Calculated properties

We ran r²SCAN+rVV10 on AgRe₂O₈ [P1̄, No. 2] and found that its magnitude of the spin contribution to the silver magnetic moment in the presence of SOC is 0.50 μB and its net spin moment with SOC is 0.99 μB per formula unit.
We ran DFT (r2SCAN) on Y2MoCoSi2C [Cm] and found that its electric field gradient Vzz at Mo is 8.89 ×10²¹ V/m², its Mo quadrupolar asymmetry parameter ηQ is 0.93, its abs(CQ) for Mo is 4.73 MHz, its highest NQR transition frequency for Mo is 1.26 MHz, its electric field gradient Vzz at Co is -2.28 ×10²¹ V/m² and its Co quadrupolar asymmetry parameter ηQ is 0.89.
We ran r²SCAN+U on La₂MgCrO₆ [P1̄, No. 2] and found that its AFM–PM transition temperature TN is 12 K, its magnetic transition temperature (MFA) is 15 K, its Curie-Weiss temperature θCW is -10 K, its bandwidth of spin-wave excitations is 4.6 meV, its maximum magnon velocity v_max is 2.2 km s⁻¹ and its slowest magnon speed is 1.2 km s⁻¹.
We ran hybrid DFT (HSE06) on Tb₂GeB₂O₈ [Pbcn, No. 60] (remark: 4f levels left out) and found that its computed Eg (direct) is 6.77 eV.
When CuAu-I Ga₀.₅Al₀.₅As is calculated with DFT (r2SCAN), the electric field gradient Vzz at Ga is -0.055 ×10²¹ V/m², the Ga quadrupolar asymmetry parameter ηQ is 0.00, the abs(CQ) for Ga is 0.226 MHz, the highest NQR transition frequency for Ga is 0.113 MHz, the electric field gradient Vzz at Al is 0.038 ×10²¹ V/m² and the Al quadrupolar asymmetry parameter ηQ is 0.00.
When Na₆U₂Mo₄O₂₁ [P1̄, No. 2] is calculated with DFT (r2SCAN), the per-atom electron population of the occupied U(6d) states is 1.7, the U 6d-band center vs. VBM (occupied states) is -3.35 eV, the per-atom electron population of the occupied U(5f) states is 2.5, the U 5f-band center vs. VBM (occupied states) is -1.78 eV, the per-atom electron population of the occupied Mo(4d) states is 3.4 and the Mo 4d-band center vs. VBM (occupied states) is -3.84 eV.
We ran DFT (r2SCAN) on SrPdZrS₃ [P2₁/m, No. 11] and found that its intensity reflection coefficient at 450 nm is 31 %, its intensity reflection coefficient at 550 nm is 29 %, its intensity reflection coefficient at 633 nm is 27 % and its intensity reflection coefficient at 650 nm is 27 %.
We ran DFT (r2SCAN) on VMn₂Ni₉ [P4/mmm, No. 123] and found that its C11 is 284 GPa, its C12 is 164 GPa, its C13 is 159 GPa, its C33 is 281 GPa, its C44 is 144 GPa and its C66 is 148 GPa.